At the r²SCAN on r²SCAN+rVV10 geometries level, a Co atom (bonded to H and 4 C, and to 3 Rh of the surface) of intact adsorbed CoCp2 on bare Rh(111) slab (coverage 1.01 per nm²) (remark: partly dissociated, with a bond stretched by over 18%; includes a rearrangement of the slab; may include a change of magnetic state) shows an atoms-in-molecules (AIM) charge on Co with the core vacancy present and its charge counted of 0.34 e, a Co local magnetic moment (spin part, with core hole) of 0.00 μB and a screening electrons gained by the adsorbate with the core hole (Bader count, which overstates charge transfer) of 1.13. At the r²SCAN level, an extra Co atom in amorphous MgSiO3 (charge +1, mean over cells' lowest sites) (remark: a learned potential made the glass) shows a q_Bader(Co) of 0.74 e and a total spin moment of the cell of 2 μB. At the r²SCAN level, an added Co atom in borophosphosilicate glass, 3 B + 2 P per 14 Si (charge +1, mean over cells) (remark: the glass is a bond-switching model) shows a Q_Bader(Co) at the saddle point of the migration path of 0.83 e, a total magnetic moment at the transition state of migration of 2 μB, a nearest-neighbor distance of Co at the transition state of migration of 2.04 Å and a host strain energy at the saddle point of the hop of 0.66 eV. According to r²SCAN on r²SCAN+rVV10 geometries, a Co atom (in C11H10Co2O5; bonded to 5 C, and to Al of the surface) of the adsorbed product of the step CCTBA → CO* + C11H10Co2O5* (CCTBA dissociates at its Co-C bond) on bare Al(111) slab (coverage 0.91 per nm²) (remark: the product may have lower forms) has a ground-state q_Bader(Co) of 0.40 e, an atoms-in-molecules (AIM) charge on Co with the core vacancy present and its charge counted of 0.32 e and a screening electrons gained by the adsorbate with the core hole (Bader count, which overstates charge transfer) of 0.79. At the r²SCAN on r²SCAN+rVV10 geometries level, a surface Co atom (bonded to 7 Si, and to Al of the adsorbate; 0.6 Å below the adsorbate-free surface's top heavy atom) beside intact adsorbed Al(NMe2)3 on clean Si-Co-Si trilayer-terminated CoSi2(111) (coverage 0.91 per nm²) shows a ground-state q_Bader(Co) of -1.62 e and an atoms-in-molecules (AIM) charge on Co with the core vacancy present and its charge counted of -1.26 e. At the r²SCAN on r²SCAN+rVV10 geometries level, a surface Co atom (bonded to 9 Co, and to Cl of the adsorbate; level with the adsorbate-free surface's top heavy atom; one of 8 alike) beside reacted WCl6 (split into Cl4W (on Co) and 2 × Cl (on Co)) on bare Co(0001) slab (coverage 1.19 per nm²) (remark: other products may be lower) shows a ground-state q_Bader(Co) of 0.14 e, an atoms-in-molecules (AIM) charge on Co with the core vacancy present and its charge counted of 0.01 e, a ground-state spin moment localized on Co of 1.92 μB, a Co local magnetic moment (spin part, with core hole) of 0.55 μB and a range of initial-state Co 2p3/2 core-level shifts among like atoms (max − min) of 0.07 eV.